[optB88-vdW//rev-vdW-DF2] reaction IrCp(CO)2(g) + 15/7 AlH(CH3)2(g) → IrAl(s) + 8/7 AlCp(g) + 2 CO(g) + 25/7 CH4(g) (remark: this method missed its lab check, putting depositions too far uphill): electronic reaction energy = -2.68 eV, reaction free energy with each gas at 1 bar (200 °C) = -4.18 eV, reaction free energy with each gas at 1 bar (300 °C) = -4.51 eV, reaction free energy with each gas at 1 bar (400 °C) = -4.83 eV
[r2SCAN meta-GGA] near-interface K interstitial in Si₄O₅N₂/Si(001), 0.3 Å into the Si from interface 2, bonded to 1 H + 2 N + 6 O at charge +1, bonded to 1 H + 2 N + 2 O + 2 Si at charge -1 (remark: one site in one model; shallow levels aren't counted; its depth differs with its charge): stable charge across the gap of Si = 1 e
[RPBE on rescaled r2SCAN geometries] HfSi2 (Cmcm), free-standing 1.18 nm thick (110) film, 20 atomic layers, both faces Si-terminated and cut 0.38 Å above the next Si layer, 300 K, current along [1-10] (remark: not checked against measurements): ballistic conductance per width (Fermi level shifted by -0.2 eV) = 3.37 G₀/nm, ballistic conductance per width (Fermi level shifted by -0.1 eV) = 3.16 G₀/nm, ballistic conductance per width (Fermi level shifted by +0.1 eV) = 3.80 G₀/nm, ballistic conductance per width (Fermi level shifted by +0.2 eV) = 3.47 G₀/nm
[LAK on r2SCAN geometries] a-In–Ga–Zn–O with cation ratio In:Ga:Zn = 1:3:2, Ga atom (bonded to 4 O; 3.04 Å from the defect) at an O vacancy (charge 0; the missing O was bonded to 1 In and 2 Ga; nearest metals Ga at 1.6 Å, Ga at 1.8 Å, In at 2.5 Å, Ga at 3.0 Å and Zn at 3.2 Å) (remark: such values missed their lab check; a learned potential made the glass): quadrupole coupling C_Q of ⁷¹Ga = 18.6 MHz
[r2SCAN+rVV10] unsupported (011) nanosheet comprising 8 cationic layers of m-HfO₂ (P21/c), 3 O adsorbed as peroxide per 37 Å² cell on each surface (remark: the same calculation in HSE06 missed its lab check; the k-mesh can miss a band edge): ionisation energy (from the bulk band edge, mean of both faces) = 8.48 eV
[rev-vdW-DF2] loss of one O atom from adsorbed N₂O to the Mo(110) surface, leaving N₂* and O*, at a C₆H₆ precoverage of 1.7 per nm², A = 1.75 nm²: N-O distance in the transition state (breaking bond) = 1.68 Å, magnitude of the transition state's imaginary frequency (rigid slab) = 345 cm-1, net Bader charge on the adsorbate in the transition state = -1.76 e, zero-point correction to the forward barrier = -0.03 eV
[r2SCAN ΔSCF] a-Ga-Zn-O (cation ratio Ga:Zn = 5:1), Ga atom (with a share of the trapped electrons; neighbours O at 1.85, 1.89 and 1.92 Å; nearest metal Ga at 2.49 Å; 1.52 Å from the defect) at an O vacancy (charge 0; the missing O was bonded to 3 Ga; nearest metals Ga at 1.5 Å, Ga at 1.5 Å, Ga at 2.0 Å, Ga at 3.2 Å and Zn at 3.3 Å) (remark: not checked against measurements; a learned potential made the glass): core-level Ga 2p binding-energy shift (relative to its element's mean in the defect-free film) = -0.72 eV
[r2SCAN on r2SCAN+rVV10 geometries] (010) slab in vacuum with 10 cation layers cleaved from bulk θ-Al₂O₃ (space group C2/m), reference cell for hkl: 11.8 × 2.9 × 5.6 Å, adsorbate loading per face: 3 H₂O per 64 Å² (remark: not checked against measurements): energy relative to the bulk α (corundum, R-3c) phase and free H2O at 0 K = 157.2 meV per cation, energy of the crystal that it was cut from relative to the bulk α (corundum, R-3c) phase = 54.6 meV per cation
[r2SCAN+rVV10] calcium-doped wurtzite ZnS (25% of cation sites), stress-free, Zn₃₆Ca₁₂S₄₈ SQS supercell, one configuration, monodomain (remark: not checked against measurements): piezoelectric constant e33 = 0.72 C/m², piezoelectric constant e31 = -0.43 C/m², piezoelectric constant e15 = -0.25 C/m², piezoelectric constant e31,f of a clamped film = -0.76 C/m²
[optB88-vdW//rev-vdW-DF2] loss of one H atom from adsorbed CH₃CH₂OH to the Ru(0001) surface, leaving CH₃CHOH* and H*, at a CO precoverage of 9.8 per nm², A = 1.02 nm² (remark: not checked against measurements; includes a transfer of charge that depends on the cell, and is probably overstated): reaction energy (each species adsorbed separately) = 0.32 eV
[r2SCAN+rVV10//rev-vdW-DF2] reaction Rh(C2H4)2(acac)(g) + 16 H2O(g) → Rh(s) + 9 CO2(g) + 47/2 H2(g), acac: acetylacetonate (remark: this method missed its lab check, putting depositions too far uphill): electronic reaction energy = 9.78 eV, reaction free energy with each gas at 1 bar (200 °C) = -2.45 eV, reaction free energy with each gas at 1 bar (300 °C) = -4.13 eV, reaction free energy with each gas at 1 bar (400 °C) = -5.86 eV
[r2SCAN + T-matrix and Boltzmann transport] β-Ga₂O₃, Ba substituting for Ga (Ba_Ga), tetrahedrally coordinated Ga site, charge state -1, free-carrier scattering neglected, defect concentration 1 × 10²⁰ cm⁻³ (remark: this method missed its lab check on dopants that give free carriers; the longest shear waves are probably too slow): mean phonon-defect scattering rate from the mass change alone (1 THz) = 0.083 ns⁻¹
[ωB97M-V/SMD//B3LYP-D4] aqueous-phase scission of the tin–oxygen bond in Sn(OH)₃-OSn(OH)₃ (a molecular model for SnO₂) by H₃PO₄, 1 more explicit water molecule(s), etchant 1 M, mechanism in which the metal first takes up the new group (remark: this method missed its lab check; in ωB97M-V/SMD it lies below a neighboring minimum, so is no barrier from that side; includes the metal's uptake of water; the metal may hold too few waters; forms with a further bridge, which can be much lower, were left out): Gibbs energy of the first transition state relative to the separated reactants (Sn-O forms, 25 °C) = -30.3 kJ/mol, Gibbs energy of the third transition state relative to the separated reactants (Sn-O breaks, 25 °C) = -30.7 kJ/mol
[r2SCAN meta-GGA] added germanium atom in sp²-hybridized amorphous BN, net charge +1, Fermi energy at midgap, cell average over ground-state sites (remark: not checked against measurements; the glass is a bond-switching model; the guest binds to a flaw of the glass in some cells; the glass settled further in some cells): solution energy (against bulk Ge) = 0.91 eV, solution energy (against a free Ge atom) = -2.97 eV
[BEEF-vdW on rev-vdW-DF2 geometries] bare (111)-oriented iridium surface, ordered monolayer of the sulfonic acid C12H26O3S (R-SO3H → RSO3* + ½ H2, R = dodecyl), grafting density 4.49 molecules/nm², 2 per simulation cell (remark: not checked against measurements): work function of the uncoated surface = 5.72 eV
[ωB97X-D3(BJ)] gas-phase ligand-exchange reaction SiH₂I₂ + AlI₃ → SiHI₃ + AlHI₂: reaction entropy at 298 K and 1 bar = 3.7 J/(mol K), zero-point contribution to the reaction enthalpy = -3.8 kJ/mol
[r2SCAN+rVV10 with HSE06 band edges] cristobalite-like GeSe₂ (#122), Ru substituting for Ge (Ru_Ge), growth conditions chosen to minimise the dopant's formation energy, chemical potentials of -0.8 eV (Ru) and -0.06 eV (Ge) referenced to the elements (remark: not checked against measurements): formation energy with Fermi level at valence band top (charge +2) = 1.61 eV, formation energy with Fermi level at valence band top (charge +1) = 1.52 eV, formation energy with Fermi level at valence band top (charge 0) = 2.19 eV, formation energy with Fermi level at valence band top (charge -3) = 7.69 eV, formation energy with Fermi level in mid gap = 2.19 eV
[rev-vdW-DF2] alpha-cristobalite SiO₂ (101) surface carrying 4.9 × 10¹⁴ single silanols/cm², band of the wag of CH2 bonded to C and O (the lower in wavenumber of 2 such; one mode per cell) at the reacting site after the step O-HfCl3* + glycol → O-HfCl2(OCH2CH2OH)* + HCl (earlier: HfCl4 binds at O-H and loses Cl as HCl), simulation cell of 1.6 nm² (remark: such values missed their lab check in r2SCAN+rVV10; the product may have lower forms): harmonic wavenumber = 1337 cm-1
[HSE06 hybrid DFT] hexagonal GaN, O-Fe pair (O_N–Fe_Ga), charge 0, spin 2, about Cs symmetry, nucleus: Ga with 4 N at 1.92 to 1.96 Å, 3.12 Å from the atom with the most spin, mean of 2 alike (remark: the isotropic part lacks core polarization): principal ⁶⁹Ga hyperfine value (smallest in size) = 9.04 MHz, principal ⁶⁹Ga hyperfine value (middle in size) = 9.88 MHz, principal ⁶⁹Ga hyperfine value (largest in size) = 11.9 MHz
[r2SCAN meta-GGA] MoSi₂ (#139), freestanding 1.19-nm-thick (101)-oriented thin film, 12 atomic planes, both sides ending in Si 0.99 Å above the adjacent Mo plane as cut, ordered O overlayer adsorbed on the upper side at 7.4 atoms nm⁻², current in the [010] direction at 300 K (remark: not checked against measurements): ballistic conductance per width = 6.82 G₀/nm, ballistic conductance per cross-sectional area = 0.446 ×10¹⁵ S/m², ratio to the bulk's ballistic conductance per area = 4.12, ratio to the bulk's conductivity (at the same constant relaxation time) = 2.31, ratio to the clean film's ballistic conductance (along the same crystal direction) = 0.914
[r2SCAN meta-GGA] S substituting for Co at the coincidence interface of Si-terminated CoSi2(111) with Ti(0001), one solute atom per 0.86 nm², matched at 7:12 surface cells, rotated by 10.9°, Ti strained by -2.2% and -2.2% (remark: not checked against measurements; an idealized interface, with no sites tried inside the Ti; the partner has distorted; a lower, rearranged form isn't counted; may depend strongly on the coverage; the host has moments that may be an artifact; the interface was relaxed in a higher electronic state): segregation energy from a substitutional site in bulk CoSi2 (negative if bound) (most stable site) = 0.06 eV
[r2SCAN meta-GGA] a-In-Zn-O (cation ratio In:Zn = 5:1), O atom (bonded to 4 In; 3.30 Å from the defect) at an O vacancy with one H 2.1 Å away (charge -1; as H on metal; the missing O was bonded to 3 In; the metals nearest to the vacant site are In at 1.7 Å, In at 1.8 Å, In at 2.2 Å, In at 3.6 Å and In at 3.9 Å) (remark: such values missed their lab check; a learned potential made the glass; the structure isn't a minimum in HSE06; metals trap two of the electrons, and in HSE06 such forms are almost never as stable as charge +1): quadrupole coupling C_Q of ¹⁷O = 2.90 MHz, field-gradient asymmetry η = 0.73
[HSE06 hybrid DFT] amorphous ZrO2 on amorphous Al2O3, O atom (bonded to 4 Al at 1.78 to 2.16 Å; 4.9 Å from the defect's centre; 3.3 Å into the amorphous Al2O3 from the interface) at interstitial H (charge +1; 1.8 Å into the amorphous Al2O3 from the interface) in a stack (remark: one small model of the interface): intrinsic-atomic-orbital (IAO) charge of O (ground state) = -0.87 e
[HSE06 + one-dimensional multiphonon theory] diamond cubic Si, Pt interstitial (Ptᵢ), spin-polarized, total moment 1 μB at charge state +1 and 0 μB at charge state 0 (remark: from an extrapolated curve; near or past the s-wave limit, so it only shows fast capture; such values missed their lab check badly, and real capture can be far faster): direct multiphonon capture cross-section at 150 K (hole capture at charge 0) = 3.1e-14 cm²
[DFT (PBEsol)] amorphous InGaZnO4 with 6.9 OH per nm², band of the symmetric N-C stretch of CH3 bonded to N (one mode per cell) at the reacting site before the step O-H* + O-SiMe2(NMe2)* → (O)2SiMe2* + HNMe2 (earlier: SiMe2(NMe2)2 binds at O-H and loses NMe2 as HNMe2), 1.2 nm² cell (remark: one small patch, and a learned potential made the glass): mean length of the stretching bonds = 1.465 Å
[ωB97M-V//ωB97X-D3(BJ)] the gas-phase dissociation MnCp(CO)(NCMe)⁺ → Mn(CO)(NCMe) + Cp⁺, NCMe: acetonitrile (remark: not checked against measurements; a ground state's spin is unsure; spin-contaminated): dissociation energy at 0 K = 6.27 eV
[ωB97X-D3(BJ)] transition state of the gas-phase ligand exchange Hf(N(CH3)2)4 + SiH2Cl2 → Hf(N(CH3)2)3Cl + SiH2ClN(CH3)2, singlet PES, step 2/2: magnitude of the imaginary frequency = 85 cm-1, total Hirshfeld charge on the first reactant's atoms = 0.18 e
[r2SCAN+rVV10] isolated slab with 8 metal-atom layers built from bulk P42/nmc Hf₀.₅Zr₀.₅O₂ in the (112) orientation, Miller indices referred to a 3.6 × 3.6 × 5.2 Å cell, alternating Hf and Zr planes, 2 H₂O adsorbed per 37 Å² cell on each surface (remark: not checked against measurements; it may have no barrier to the lower form; sensitive to the arrangement of H; only metastable): magnitude of the difference between its faces' vacuum levels = 0.46 eV
[HSE06 hybrid DFT] tetragonal rutile SnO₂, Zn-Sb pair (Zn_Sn–Sb_Sn), lowest-energy configuration for each charge state (remark: not checked against measurements): transition level above valence band (0/-1) = 0.94 eV, pressure coefficient of the transition level's height above the valence band (0/-1) = -3 meV/GPa, pressure coefficient of the transition level's depth below the conduction band (0/-1) = 58 meV/GPa
[DFT (PBEsol)] monolayer CuSbP₂S₆ in the CuInP₂S₆ structure, uniform polarization switching, lattice not relaxed along the path (remark: not checked against measurements): switching barrier = 143.19 meV per 10-atom cell
[binary-encounter-Bethe (BEB) theory on G0W0 levels//ωB97X-D3(BJ)] gaseous IrCl3Br, name: bromotrichloroiridium (remark: not checked against measurements; a ground state's spin is unsure): total electron-impact ionization cross section at 100 eV = 19.3 Å², total electron-impact ionization cross section at 200 eV = 15.0 Å², total electron-impact ionization cross section at 500 eV = 8.63 Å², total electron-impact ionization cross section at 1000 eV = 5.19 Å²
[r2SCAN on HSE06 geometries] 4H-SiC (P63mc), Be on Si's site, 4H polytype, charge -1, spin 1/2, on the hexagonal site of Si, about Cs symmetry, nucleus: C with 4 Si at 1.88 to 1.90 Å, 2.95 Å from the atom with the most spin: net spin on the atom (in its Voronoi cell) = 0.040 electrons